Computed values

At the WC level, La₂AlRuO₆ in #123 (at 1.5 gigapascals) shows a density of electronic states g(E) within roughly 0.2 eV on either side of the Fermi level of 0.344 states/eV per atom.
At the GGA-PBEsol level, Ge3Sn in P-4m2 shows a mean atomic volume of 25.8 Å³ per atom.